First-principles data

## YFe₄Ge₂ (space group P4₂/mnm)
DFT-r2SCAN results
slope of ln(magnetic moment) vs. ln(volume): 0.72
bulk modulus under hydrostatic loading: 120 GPa

## VSb₃(PO₄)₄ (space group Pm)
r²SCAN+U results
slope of ln(magnetic moment) vs. ln(volume): 0.11
bulk modulus under hydrostatic loading: 37.1 GPa

## MnNi₆Ge (space group P4/mmm)
DFT-r2SCAN results
slope of ln(magnetic moment) vs. ln(volume): 0.83
bulk modulus under hydrostatic loading: 196 GPa

## CaFeB₄ (space group Pbam)
DFT-r2SCAN results
slope of ln(magnetic moment) vs. ln(volume): 2.44
bulk modulus under hydrostatic loading: 180 GPa